First-principles data

Crystal  Case  Theory  Remark  Result
hydroxylated (-111) surface of monoclinic ZrO2 with 4.5 bridging OH groups per nm²  gain peak (mostly the antisymmetric C-H stretch of CH3 bonded to Si) in the infrared difference spectrum (after less before, reacting groups only, field normal to the surface, 20 cm-1 line width) of the step O-H* + SiMe3(NMe2) → O-SiMe3* + HNMe2, computational cell 1.3 nm² in area  r2SCAN+rVV10  such values missed their lab check in r2SCAN+rVV10; the product may have lower forms  harmonic wavenumber 3090 cm⁻¹
clean Ge(001)-(2×1) surface  band of the rock of SiH2 bonded to Ge and Si (mixed with the rock of SiH3 bonded to Si; one mode per cell) at the reacting site after the step Si2H6(g) → Si2H5* + H* (at neighbouring atoms of two dimers in one row (bare Ge and bare Ge)), computational cell 2.6 nm² in area  rev-vdW-DF2  the product may have lower forms  harmonic wavenumber 326 cm⁻¹
Si(001)-(2×1) slab with the remaining surface sites passivated by hydrogen  band of the antisymmetric deformation of GeH3 bonded to Ge (mixed with the antisymmetric deformation of GeH3 bonded to Si; 3 modes per cell) at the reacting site after the step Ge2H6(g) → GeH3* + GeH3* (at neighbouring atoms of two dimers in one row (bare Si and bare Ge)), computational cell 2.4 nm² in area  GGA-PBEsol  the product may have lower forms  ω_harm (intensity-weighted mean) 833 cm⁻¹
4H-silicon carbide  Si antisite on the C site complexed with a vanadium atom occupying a Si lattice site, 4H polytype, charge +2, Cs symmetry, local vibrational mode: the 3rd highest of 5, mostly of atoms other than the defect's Si, in a phonon gap  PBEsol at r2SCAN's lattice  its lab check passed, but had no case like this  harmonic wavenumber 677 cm⁻¹